Calculated properties

Calculations on a neutral vacancy on the Sc sublattice in Hf2 N4 Sc1 Zr1 [P2/m] (32-atom supercell) with r2SCAN yield an average outward displacement of the defect's nearest neighbors of 0.092 Å and a largest displacement of a host atom of 0.105 Å.
Calculations on Co5 Ir1 Ni1 [I4mm] with PBEsol yield a near-Fermi-level density of states (DOS, window half-width ≈ 0.4 eV) of 1.255 states/eV per atom, an electron spin polarization in an energy window around E_F of -40.11 % and a largest on-site spin moment of 1.734 μ_B.
With GAM, we obtain for Al1 Ga2 In1 P3 Sb1 [Pm] a mean atomic volume of 24.5 A^3/atom.
With HSE12s, we obtain for a Pb substitutional on Ge (site 1 of 2) in Ba4 Ge2 O1 [P2_1/m] (1-in-8 replacement) a near-Fermi-level density of states (DOS, window half-width ≈ 0.4 eV) of 0.247 states/eV per atom.
Calculations on the Co1 Pd3(100) surface [I4/mmm] (slab thickness = 7.6 Å) with PBEsol yield an electron work function of 5.06 eV.
Calculations on SrNi4In2 [I4/mcm] with PBEsol yield an incompressibility of 87 GPa.
Calculations on Co1 Ru3 V4 [P4/mmm] with r2SCAN yield an a of 2.985 Å and a c lattice constant of 11.75 Å.
Calculations on the (11-20) surface of K2AgCoH6 [P-3m1] (11.2 Å film) with r2SCAN yield a surface energy of 0.37 J m-2.
Calculations on the neutral Sr self-interstitial in Al2 Cu4 Hf1 Sr1 [P-6m2] (32-atom supercell) with r2SCAN yield a largest displacement of a host atom of 0.381 Å.
Calculations on a neutral vacancy on the Ni sublattice (7-fold site) in Hf1 Ni1 Si1 [R-3m] (pure-element reservoirs, 36-atom supercell) with PET-OMat-S (machine-learned potential) yield an E_f of 1.32 eV.
With optB88-vdW, we obtain for the (11-20) surface of HfZrN2 [P-6m2] (9.4 Å film) a near-Fermi-level density of states (DOS, window half-width ≈ 0.2 eV) of 0.460 states/eV per atom.
Calculations on the In3 Mg3 Pt2 Rh1(10-10) surface [P-62m] (slab thickness = 6.7 Å) with HSE12 yield an electron work function of 4.15 eV.
With r2SCAN, we obtain for a (101) surface slab of As2 Ta1 (t ≈ 10 Å, outermost As atoms replaced with P) a near-Fermi-level density of states (DOS, window half-width ≈ 0.2 eV) of 0.415 states/eV per atom.
With PBEsol, we obtain for the (100) surface of Ga3N2P [Imm2] (8.5 Å film) a CBM depth below vacuum of 4.07 eV.
With TM, we obtain for a 2D sheet of Se4 Sn1 Ti1 [C2/m] (4 ML) a near-Fermi-level density of states (DOS, window half-width ≈ 0.2 eV) of 0.305 states/eV per atom.
Calculations on the B1 Co6 Ti2(111) surface [Fm-3m] (slab thickness = 8.4 Å) with r2SCAN (remark: doubtful) yield a mean nearest-neighbour distance of 2.057 Å, a vertical distance between the film's topmost and bottommost nuclei of 6.488 Å and a closest atom–atom distance of 1.915 Å.